DFT results

Compound & Symmetry & Functional & Atomic volume [Å³/atom] \\
\hline
orthorhombic TiCuAl$_2$ & Pmn2$_1$, #31 & LDA & 14 \\